First-principles data

GGA-PBEsol predicts that KLiBe2P2 in P-3m1 has a polycrystalline shear modulus in the Voigt-Reuss-Hill approximation of 39.48 GPa, a VRH Young's modulus of 93.78 GPa, a C11 of 173.8 GPa, a C12 of 35.13 GPa and a C13 of 20.55 GPa. GGA-PBEsol predicts that antiperovskite Sr3SnO in Pm-3m has a polycrystalline shear modulus in the Voigt-Reuss-Hill approximation of 39.28 GPa, a VRH Young's modulus of 92.98 GPa, a C11 of 97.44 GPa, a C12 of 24.77 GPa, a C44 of 41.37 GPa and a Hill-averaged Poisson ratio of 0.184. MACE-MPA-0 (machine-learned potential) predicts that orthorhombic yttrium indium oxide has a polycrystalline shear modulus in the Voigt-Reuss-Hill approximation of 55.88 GPa, a VRH Young's modulus of 148.8 GPa, a Hill-averaged Poisson ratio of 0.332, a longitudinal sound speed in the polycrystalline material of 5.963 km/s, a transverse wave speed c_T in a polycrystalline solid of 2.994 km/s and an elastic-constant Debye temperature T_D of 420.8 K. PET-OMat-S+D3(BJ) (machine-learned potential) gives HfZrPtSe3STe2 in Cm a polycrystalline shear modulus in the Voigt-Reuss-Hill approximation of 24.17 GPa, a VRH Young's modulus of 59.44 GPa, a highest Γ-point phonon frequency of the simulation cell of 370.3 1/cm and a Hill-averaged Poisson ratio of 0.230. MACE-MPA-0 (machine-learned potential) predicts that intermetallic WPtAu in #129 has a polycrystalline shear modulus in the Voigt-Reuss-Hill approximation of 53.64 GPa, a VRH Young's modulus of 147.7 GPa, a C11 of 333.6 GPa, a C12 of 145.3 GPa, a C13 of 150.5 GPa and a C33 of 251.3 GPa. PET-OMAD-S (machine-learned potential) gives intermetallic Pd3Hf in #221 a polycrystalline shear modulus in the Voigt-Reuss-Hill approximation of 90.97 GPa, a VRH Young's modulus of 232.8 GPa, a C11 of 269.6 GPa, a C12 of 129.4 GPa, a C44 of 108.3 GPa and a highest Γ-point phonon frequency of the simulation cell of 205.0 1/cm. PET-OMAD-S (machine-learned potential) gives Mg3O8Si2Zn in #166 a polycrystalline shear modulus in the Voigt-Reuss-Hill approximation of 95.77 GPa, a VRH Young's modulus of 244.7 GPa, a C11 of 315.7 GPa, a C12 of 131.5 GPa, a C13 of 106.8 GPa and a C33 of 325.8 GPa. PET-OMat-S (machine-learned potential) gives LaZn4Si3 in P4/mmm a polycrystalline shear modulus in the Voigt-Reuss-Hill approximation of 37.58 GPa, a VRH Young's modulus of 97.14 GPa, a C11 of 115.4 GPa, a C12 of 55.65 GPa, a C13 of 59.94 GPa and a C33 of 121.3 GPa. PET-OMat-S (machine-learned potential) predicts that AlCu2GaS2Se2 in #1 has a polycrystalline shear modulus in the Voigt-Reuss-Hill approximation of 31.43 GPa, a VRH Young's modulus of 81.95 GPa, a highest Γ-point phonon frequency of the simulation cell of 408.4 1/cm, a Cu2GaAlSe4–Cu2GaAlS4 mixing energy (I-4 endmembers as reference) of 4.622 meV per atom, a Hill-averaged Poisson ratio of 0.304 and a longitudinal sound speed in the polycrystalline material of 4.975 km/s. PBEsol+D3 gives Cl2SeZn2 in #164 a polycrystalline shear modulus in the Voigt-Reuss-Hill approximation of 21.57 GPa, a VRH Young's modulus of 54.84 GPa, a C11 of 109.9 GPa, a C12 of 38.23 GPa and a C13 of 16.41 GPa. SevenNet-l3i5 (machine-learned potential) gives GeK2MgO4 in #82 a polycrystalline shear modulus in the Voigt-Reuss-Hill approximation of 24.48 GPa, a VRH Young's modulus of 63.95 GPa, a C11 of 118.5 GPa, a C12 of 28.33 GPa, a C13 of 45.90 GPa and a C33 of 52.54 GPa. SevenNet-l3i5 (machine-learned potential) gives intermetallic TiRhAl4 in #65 a polycrystalline shear modulus in the Voigt-Reuss-Hill approximation of 42.46 GPa, a VRH Young's modulus of 110.9 GPa, a Hill-averaged Poisson ratio of 0.306, a longitudinal sound speed in the polycrystalline material of 6.221 km/s, a transverse wave speed c_T in a polycrystalline solid of 3.289 km/s and an elastic-constant Debye temperature T_D of 415.8 K.